DFT results

We ran r2SCAN on orthorhombic Hf3Co (Imm2) and found that its ΔH_f is -0.09 eV per atom.

When orthorhombic Ba2ZnSnTe5 (Cmc21) is calculated with r²SCAN+rVV10, the ΔH_f is -1.07 eV per atom.

We ran r²SCAN+rVV10 on triclinic PbMo2O5(SeO3)2 (P-1) and found that its ΔH_f is -1.57 eV per atom.

We ran r²SCAN+rVV10 on triclinic RbPuGeS4 (P-1) and found that its ΔH_f is -1.37 eV per atom.

When Ba2CuZn (P63/mmc) is calculated with r²SCAN+rVV10, the ΔH_f is -0.10 eV per atom.

We ran r2SCAN on Ba2Mg4AgIn3 (P-4m2) and found that its ΔH_f is -0.32 eV per atom.

We ran r2SCAN on orthorhombic BiMgZnO4 (Imma) and found that its ΔH_f is -1.66 eV per atom.

When monoclinic Au6Zn3Ga (P21/m) is calculated with r2SCAN, the ΔH_f is -0.15 eV per atom.